Simulation summary

| crystal | symmetry | system | lab value | functional | result |
|---|---|---|---|---|---|
| S (sulfur) | P3_221, trigonal | uniaxial ε_[0001] = +1.5%, ε⊥ = 0 | - | HSE06+D3 | calculated Eg (direct) 3.480 eV; ΔE vs. the undeformed cell 2.318 meV atom⁻¹; stress along the uniaxial loading direction (positive for tension) 1.942 GPa |
| ordered Mg0.5Hg0.5S | Pmmn, orthorhombic | with the lattice vectors of MgCdS2 | - | HSE06 hybrid DFT | calculated Eg (direct) 1.058 eV |
| Sc3CuO6 | P-1 | +3% biaxial strain in the (010) plane | - | DD-r²SCANH | calculated Eg (direct) 2.456 eV |
| Mg4BiAsN6 | Cm, monoclinic | - | - | HSE06 hybrid DFT | calculated Eg (direct) 2.430 eV |
| KTlSeS | Ima2 | +1.5% uniaxial strain along [010] | - | DFT (PBEsol) | calculated Eg (direct) 1.260 eV |
| CsCaI3 | Cmcm | on the lattice of CsPbI3 | - | r2SCAN meta-GGA | calculated Eg (direct) 4.080 eV |
| Sr2SeI2 | P-3m1 | on the lattice of Sr2TeI2 | - | optB88-vdW | calculated Eg (direct) 3.153 eV |
| LiAuP2 | C2/m, monoclinic | - | - | r²SCAN+rVV10 | calculated Eg (direct) 1.604 eV |
| CsAgI2 | P4/nmm | - | - | DD-r²SCANH | calculated Eg (direct) 4.310 eV |
| half-Heusler YPdSb | F-43m | -3.6% biaxial strain in the (001) plane, other dimensions held | - | HSE06 hybrid DFT | calculated Eg (direct) 1.417 eV |
| GeO2 (germania) | P1, triclinic | - | GeO2 (rutile, P42/mnm): optical gap = 5.35 eV (direct-allowed transition) | optB88-vdW | calculated Eg (direct) 3.783 eV |
| MgZnGeO4 | Imma | on the lattice of MgZnSnO4 | - | AK13 | calculated Eg (direct) 3.064 eV |